Computed values

We ran mBEEF on the (010) surface of Al5P3As2 in Cm (7.8 Å film) and found that its calculated VBM–CBM gap is 1.76 eV.

We ran HSE on a BaHg2(110) slab in Imma, #74 (slab thickness = 8.6 Å) and found that its calculated VBM–CBM gap is 0.00 eV.

Measurements on ZnSnO3 (phase not stated) find a band gap of 3.5 eV (1e+20 carriers per cm³). We ran GGA-PBEsol on zinc tin trioxide in R-3c, #167 and found that its calculated VBM–CBM gap is 1.33 eV.

We ran r²SCAN on a La3GeS2(11-20) slab in P-3m1, #164 (slab thickness = 8.5 Å) and found that its calculated VBM–CBM gap is 0.00 eV.

When the (110) surface of TaMoNiAl in F-43m (8.7 Å film) is calculated with r²SCAN, the calculated VBM–CBM gap is 0.00 eV.

We ran HSE on a Ti6Al2O(10-10) slab in P-3m1, #164 (slab thickness = 9.9 Å) and found that its calculated VBM–CBM gap is 0.00 eV.

When a Sc4RuZnGa2(10-10) slab in R-3m, #166 (slab thickness = 4.0 Å) is calculated with PBEsol+DMFT, the calculated VBM–CBM gap is 0.00 eV.

We ran HSE on a (101) film of Y3Rh2Sn (about 10 Å thick (on the ordered crystal's own axes), with Ir for the outermost Rh) and found that its calculated VBM–CBM gap is 0.00 eV.